Calculated properties

rev-vdW-DF2 gives 1T-titanium diselenide (space group P-3m1, trigonal) a unit cell dimension a of 3.520 Å, a unit-cell edge length c of 5.981 Å, a density of 5.324 g cm⁻³, an average nearest-neighbor distance of 2.555 Å, a shortest Se–neighbor distance in the first coordination shell of 2.555 Å and a maximum first-shell bond length around selenium of 2.555 Å. In the lab, it shows a = 3.528, c = 6.003 Å and a density of 5.26 g/cm³ (hexagonal).